According to r2SCAN+rVV10, from the optical spectrum, HgTe3Y4 (Cmmm, #65) has a free-carrier plasma energy of 2.57 eV.

At the r2SCAN+rVV10, from the optical spectrum level, ThGeS (I4/mmm) (wavelength: 633, thickness: 10) shows a free-carrier plasma energy of 4.46 eV.

At the r2SCAN+rVV10, from the optical spectrum level, LuNa2O2 (R-3m, #166) shows a free-carrier plasma energy of 3.21 eV.

According to PBE, from the optical spectrum, NiSbTe (P3m1, #156) (wavelength: 633, thickness: 10) has a free-carrier plasma energy of 5.40 eV.

At the r2SCAN, from the optical spectrum level, As5Ca2Cu6 (I4/mmm, #139) shows a free-carrier plasma energy of 3.30 eV.

At the r2SCAN, from the optical spectrum level, AlPt2Sc (P6_3/mmc, #194) shows a free-carrier plasma energy of 4.75 eV.

According to r2SCAN, from the optical spectrum, Al3BaGe (I4mm, #107) has a free-carrier plasma energy of 4.31 eV.

At the r2SCAN, from the optical spectrum level, Al2Pd2Sr (I4/mmm, #139) shows a free-carrier plasma energy of 5.68 eV.

At the r2SCAN, from the optical spectrum level, CaLi (Pm-3m, #221) (wavelength: 633, thickness: 10) shows a free-carrier plasma energy of 5.72 eV.

At the r2SCAN, from the optical spectrum level, ScSn3 (Cmcm, #63) shows a free-carrier plasma energy of 4.70 eV.

According to r2SCAN, from the optical spectrum, BCaPd3 (Pm-3m, #221) has a free-carrier plasma energy of 3.98 eV.

At the PBEsol, from the optical spectrum level, Ba2C6GaSi (P-6m2, #187) (wavelength: 800, thickness: 10) shows a free-carrier plasma energy of 3.95 eV.

According to r2SCAN+rVV10, from the optical spectrum, NS4SiTa2 (P-3m1, #164) has a free-carrier plasma energy of 3.27 eV.

According to r2SCAN, from the optical spectrum, UB2C (R-3m) (wavelength: 633, thickness: 10) has a free-carrier plasma energy of 1.83 eV.

According to r2SCAN, from the optical spectrum, C15 Pd2Sr has a free-carrier plasma energy of 2.88 eV.

According to r2SCAN, from the optical spectrum, RuIr3B (P3m1) (wavelength: 633, thickness: 10) has a free-carrier plasma energy of 6.94 eV.

According to PBE, from the optical spectrum, AuK2 (I4/mmm, #139) (wavelength: 633, thickness: 10) has a free-carrier plasma energy of 1.89 eV.

According to r2SCAN+rVV10, from the optical spectrum, CaHgNa2 (P4mm, #99) has a free-carrier plasma energy of 4.42 eV.

According to r2SCAN+rVV10, from the optical spectrum, BaMg2PdH8 (P-3m1) has a free-carrier plasma energy of 2.87 eV.

According to r2SCAN, from the optical spectrum, BaMg2Si2 (I4/mmm, #139) has a free-carrier plasma energy of 1.98 eV.

According to r2SCAN+rVV10, from the optical spectrum, Ca2InN (Cmcm, #63) has a free-carrier plasma energy of 2.84 eV.

According to r2SCAN+rVV10, from the optical spectrum, BaPPt (P-6m2, #187) has a free-carrier plasma energy of 4.65 eV.

According to r2SCAN, from the optical spectrum, NbReSi (P-62m, #189) has a free-carrier plasma energy of 2.86 eV.

According to r2SCAN+rVV10, from the optical spectrum, Bi4KLi2Na2 (P4/mmm, #123) has a free-carrier plasma energy of 6.69 eV.

At the r2SCAN+rVV10, from the optical spectrum level, Cu3K2S3 (P-62m, #189) shows a free-carrier plasma energy of 2.97 eV.

According to r2SCAN, from the optical spectrum, PtInSn (F-43m) has a free-carrier plasma energy of 6.79 eV.

According to r2SCAN, from the optical spectrum, BC57CdCs7 (Pm, #6) (wavelength: 633, thickness: 10) has a free-carrier plasma energy of 2.22 eV.

According to r2SCAN, from the optical spectrum, Sr2GaSiC6 (P-6m2) has a free-carrier plasma energy of 4.24 eV.

According to PBEsol, from the optical spectrum, Ge2Ni2Sr (I4/mmm, #139) (wavelength: 532, thickness: 10) has a free-carrier plasma energy of 5.17 eV.

According to r2SCAN, from the optical spectrum, ScRe2 (P63/mmc) has a free-carrier plasma energy of 4.26 eV.

According to r2SCAN, from the optical spectrum, ReRuTa3W5 (P4mm, #99) has a free-carrier plasma energy of 3.87 eV.

At the r2SCAN, from the optical spectrum level, BaCuSi (P2_13, #198) shows a free-carrier plasma energy of 2.07 eV.